With DFT-PBEsol, we obtain for adsorbed O* on the (111) facet of Ni [Fm-3m] (unreconstructed, with the A step (close-packed, with a square microfacet), on the vicinal (557) surface with terraces 12.0 Å wide, one O per 7.3 Å of step, with O at the step, in an hcp hollow, bonded to 2 Ni of the terrace and 1 Ni of the step's foot) a μ(O) of 0.1 μ_B.